With HISS, we obtain for triclinic BiP₅Rh₉ in P1, #1 (two dopants in close proximity) a density of states within about 0.4 eV of the Fermi level of 0.271 states/eV per atom.